Calculated properties

formula  space group  method  magnetic moment [μB/atom]
ilmenite-type AgBiO₃  -  r²SCAN  0.0
Cu2CdGeTeSe3  Cm  r²SCAN+rVV10  0.0